Formula; Space group; System; Functional; Remark; Result
alpha-alumina; -; Be_Al, lowest-energy configuration for each charge state; r2SCAN; "the supercell may bias an open shell's anisotropy; not checked against measurements"; "slope of the defect formation energy versus biaxial strain in the (001) plane (tensile positive) for charge state 0 67 meV/%; strain derivative of the defect formation energy for uniaxial stress along [100] (tensile strain positive), charge state 0, minimum over defect orientations 14 meV/%; maximum ∂E_form/∂ε over orientations, uniaxial tension along [100] with lateral relaxation, charge state 0 36 meV/%"
ion-pair process e⁻ + ZnCl(NSi2H6)(g) → ZnCl⁻(g) + NSi2H6⁺(g, rearranged) + e⁻; -; -; CCSD(T)//ωB97X-D3(BJ); not checked against measurements; thermodynamic threshold energy at 0 K 7.74 eV
iridium oxide (IrO2); P4_2/mnm, no. 136; rutile-type structure, in tension along [100], other stresses relaxed; r2SCAN; run without spin, though a magnetic state lies lower at the highest stress; "transverse strain perpendicular to the loading direction and to [010] at 15% tensile strain -1.2 %; transverse strain perpendicular to the loading direction and to [010] at 17.5% tensile strain -1.4 %; transverse strain perpendicular to the loading direction and to [010] at 20% tensile strain -1.6 %; transverse strain perpendicular to the loading direction and to [010] at 22.5% tensile strain -1.8 %; transverse strain perpendicular to the loading direction and to [010] at 25% tensile strain -1.9 %; transverse strain perpendicular to the loading direction and to [010] at 27.5% tensile strain -2.0 %"
molybdenum impurity at the CSL Σ5 (210)[001] symmetric tilt boundary in fcc rhodium; -; most compressed Rh substitutional site, solute coverage 1/0.81 nm⁻²; r2SCAN; this method missed its lab check; impurity segregation energy with respect to the substitutional position in bulk Rh (negative = attractive) -0.06 eV